Simulation summary

Calculations on cubic HfNF in F-43m, No. 216 with PBEsol yield a mean electron mass of 1.05 m_e.
With PBE, we obtain for orthorhombic BaPbTi2O6 in Amm2, No. 38 (remark: doubtful) a mean electron mass of 0.81 m_e.
Calculations on rhombohedral NaAsSe2 in R-3m, No. 166 with r2SCAN yield a mean electron mass of 0.17 m_e.
Calculations on matlockite-type SrFCl in P4/nmm, No. 129 with LDA yield a mean electron mass of 0.52 m_e.
With PBE, we obtain for orthorhombic HfSiO4 in Pmma, No. 51 a mean electron mass of 0.75 m_e.
Calculations on monoclinic HfSi2GeO8 in P2/m, No. 10 with PBE yield a mean electron mass of 0.56 m_e.
With LDA, we obtain for an atomically thin sheet of Bi2Te2Se (+1.6% in-plane biaxial strain) a mean electron mass of 0.08 m_e.
Calculations on orthorhombic ZnSiN2 in Pna21 (+1.5% uniaxial strain along [010]) with PBE+D3(BJ) yield a mean electron mass of 0.34 m_e.
Calculations on monoclinic HfPtS4 in P2/m, No. 10 with PBE+D3(BJ) yield a mean electron mass of 0.43 m_e.
With PBEsol, we obtain for rhombohedral TlVC2 in R3m, No. 160 a mean electron mass of 0.21 m_e.
With r2SCAN, we obtain for rhombohedral YAlO3 in R32, No. 155 a mean electron mass of 0.52 m_e.
Calculations on monoclinic Mg2CdZnO4 in Pm, No. 6 with AM05 yield a mean electron mass of 0.22 m_e.
Calculations on MgSiTa2O8 in P2 with PBEsol yield a mean electron mass of 1.65 m_e.
Calculations on hexagonal WMoSe4 in P-6m2, No. 187 (ε_biax = +2% in the (0001) plane, all other strains zero) with GLLB-SC yield a mean electron mass of 0.73 m_e.
Calculations on KBiHf2O6 in Pmm2 (+3% uniaxial strain along [100]) with PBEsol (remark: doubtful) yield a mean electron mass of 1.39 m_e.
Calculations on trigonal BeZn2S2Se in P3m1, No. 156 with PBE yield a mean electron mass of 0.18 m_e.